1. Ti solute at the (10-13)[1-210] STGB in hcp Ru, substituting for Ru, 1.5 solute atoms per nm²: LAK + Landauer transport (remark: the same calculation in r2SCAN missed its lab check on pure metals' clean boundaries; may not be converged) additional specific resistance due to the solute 0.076 fΩ m², resistance-area product 0.394 fΩ m², mean probability of electron backscattering at the interface 41.1 %, G/A (Landauer) 1.043 ×10¹⁵ S/m²
2. gas-phase reaction HF + cyclo[OSiH2OSiH2OSiH2OSiH2] → HOSiH2OSiH2OSiH2OSiH2F, second reactant: a molecular model of a siloxane ring of four Si; surface modeled: silica: CCSD(T)//ωB97X-D3(BJ) (remark: not checked against measurements) reaction enthalpy ΔHr (298 K) -36.8 kJ mol⁻¹
3. clean W(110), reaction [C11H19O2]* + HfCp(NMe2)3 → NMe2* + [C11H19O2]Hf(C5H5)(NMe2)2* (HfCp(NMe2)3 = (cyclopentadienyl)tris(dimethylamido)hafnium) at a full inhibitor layer of 2,2,6,6-tetramethyl-3,5-heptanedione (enol) (bound by Hthd → C11H19O2* + ½ H2; 1.3 per nm²), 1.48 nm² cell: r²SCAN+rVV10 (remark: not checked against measurements; from a constrained structure, not a true saddle) ETS relative to the separated reactants 5.31 eV, reaction barrier from the adsorbed state 6.09 eV
4. substrate-free TiO2 film (tetragonal rutile, P42/mnm) with (101) orientation and 6 layers of cations, bare: one-shot HSE06 on r²SCAN+rVV10 orbitals and geometries (remark: not checked against measurements; one-shot gaps come out too wide in this compound; the k-mesh can miss a band edge) average electron affinity (EA) of the top and bottom surfaces 3.67 eV, calculated energy gap (counting any surface states) 4.00 eV
5. a-In–Ga–Zn–O with cation ratio In:Ga:Zn = 1:3:2, O atom (bonded to 2 Ga and 1 Zn; 3.62 Å from the defect) at an O vacancy holding two H (charge +2; as one H on metal and a hydroxyl; the missing O was bonded to 2 In and 1 Ga; nearest metals Ga at 1.9 Å, In at 2.1 Å, In at 2.2 Å, Ga at 3.2 Å and Ga at 3.2 Å): r²SCAN (remark: not checked against measurements; a learned potential made the glass; without the cell's charged background, about 0.2 eV higher per unit of positive charge; with the core hole its sign may differ) ΔEB(O 1s, initial state) with respect to the pristine-film O average 0.52 eV, O 1s BE shift (initial state only, same atom, defective minus pristine) 0.17 eV
6. Sr(Hf) substitutional point defect at the 180° domain wall with (100) wall plane in FE orthorhombic Pca2_1 HfO2, with the tetragonal pattern kept and the polar layers in register, charge -2, defect at (0, 0, 0) of the non-polar parent's cell, one defect per 51 Å² of wall: r²SCAN on r²SCAN+rVV10 geometries (remark: not checked against measurements; the fixed cell favours places midway through a step; uncorrected for its images' field, which can attract the wall) energy of attraction between the defect and the domain wall (negative if they repel) 0.183 eV
7. gas-phase dissociative electron attachment e⁻ + InHMeCl → InMeCl + H⁻: r²SCAN-D4//ωB97X-D3(BJ) (remark: not checked against measurements) Eth (thermochemical, 0 K) 2.08 eV
8. reaction Al(CH3)2Cl* → Al(CH3)Cl* + CH3* on Al-terminated θ-CuAl2(001) precovered with 15.7 Al per nm², 1.46 nm² cell: optB88-vdW//rev-vdW-DF2 (remark: the same calculation in rev-vdW-DF2 missed its lab check on clean surfaces' barriers) ETS − EIS, with the adsorbed reactant as initial state 0.25 eV, ETS − E(gas-phase reactant) -0.99 eV, ΔΔE_TS (covered − clean, each vs. gas phase) 0.00 eV
9. HCOOH adsorbed on bare α-MoO3(010), coverage 0.77 per nm², intact: r²SCAN+rVV10 E_def(surface) 0.07 eV, adsorbate deformation energy 0.02 eV, interaction energy (E_int) of the distorted fragments, adsorbate and surface -0.59 eV, nonlocal vdW term of the adsorption energy -0.20 eV, ΔZPE_ads 0.04 eV, maximum adsorbate vibrational wavenumber (harmonic approximation) 3580 cm⁻¹
10. dmbd adsorbed on Al-terminated RuAl(100), dmbd: 2,3-dimethylbutadiene: detailed balance with unit sticking on RPBE//rev-vdW-DF2 (remark: the same calculation in rev-vdW-DF2 missed its lab check on binding energies) log₁₀ of the desorption rate coefficient in s⁻¹ at 200 °C 8.8, log₁₀ of the desorption rate coefficient in s⁻¹ at 300 °C 10.4, log₁₀ of the desorption rate coefficient in s⁻¹ at 400 °C 11.5
11. HfN [Fm-3m], interstitial tantalum (Ta_i) diffusion: RPBE on r²SCAN geometries (remark: not checked against measurements) Em (3D) 1.61 eV, transition-state solution energy of Ta, highest saddle, vs. elemental bulk Ta 12.71 eV
12. a-In–Ga–Zn–O with cation ratio In:Ga:Zn = 2:3:1, O atom (bonded to 1 In, 1 Ga and 2 Zn; 3.06 Å from the defect) at an O vacancy (charge 0; the missing O was bonded to 1 In and 3 Ga; nearest metals In at 1.8 Å, Ga at 2.0 Å, Ga at 2.3 Å, Ga at 2.3 Å and Zn at 3.5 Å): r²SCAN (remark: such values missed their lab check; a learned potential made the glass) nuclear quadrupole coupling constant C_Q of ¹⁷O -2.95 MHz, quadrupole asymmetry parameter η 0.57
13. gaseous CF3Cl, name: chlorotrifluoromethane: ωB97M-V//ωB97X-D3(BJ) relative chlorine 3p contribution to the extra electron's molecular orbital (MO) in the highly stretched anion 54 %, relative carbon 2p contribution to the extra electron's molecular orbital (MO) in the highly stretched anion 15 %, relative carbon 2s contribution to the extra electron's molecular orbital (MO) in the highly stretched anion 15 %, relative fluorine 2p contribution to the extra electron's molecular orbital (MO) in the highly stretched anion 11 %, share of the extra electron's orbital in the much stretched anion that lies outside the free atoms' occupied shells 5 %, root-mean-square radius of the extra electron's orbital in the much stretched anion 1.7 Å
14. rupture of the silicon–silicon bond in a Si(OH)3-SiH3 cluster representing silicon by two molecules of HF in aqueous medium, 3 further explicit waters, etchant at 1 mol/L, its parts already together, associative path: LC-ωPBE-D3(BJ)/SMD//B3LYP-D4 (remark: this method missed its lab check; the change with temperature is unreliable) log10 of the reaction rate per bond in 1/s from the Eyring equation at 80 °C with the preassociated etchant complex at 1 M -3.4
15. (OH + H)/Si0.5Ge0.5(100) (one Si–OH and one Ge–H per dimer, alternate sides of the row), etch step (*Ge)(*GeH)(*Si)Si(OH) + HF(g) → (*GeH)(*Si)SiF(OH) + *GeH (HF breaking the Si-Ge back bond), at the Si that starts bonded to O at 1.66, Si at 2.36, Ge at 2.39 and Ge at 2.47 Å, whose 2.39 Å bond breaks, 1.22 nm² cell: HSE06-D3(BJ)//r²SCAN+rVV10 (remark: its k-points omit Γ, so the gap may be too wide; one random arrangement of the alloy) calculated gap between the highest occupied and lowest unoccupied levels of the thin slab before reaction, including surface states 1.89 eV, pre-reaction highest occupied energy level of the slab with respect to vacuum -4.99 eV, lowest unoccupied level of the slab relative to the vacuum level before reaction -3.10 eV, calculated band gap of the thin slab at the transition state, including surface states 1.96 eV, calculated thin-slab band gap including surface states with the products adsorbed 2.04 eV
16. BHN(C(CH3)(NCH3))(CH3)* → BN(C(CH3)(NCH3))(CH3)* + H* on the Ir(111) surface: rev-vdW-DF2 stretched B-H bond length in the TS geometry (bond breaking) 1.61 Å, transition-state imaginary-mode wavenumber with immobile slab atoms, sign dropped 257 cm⁻¹, net adsorbate charge at the transition state from Bader analysis 0.02 e, zero-point vibrational energy correction to the forward reaction barrier -0.03 eV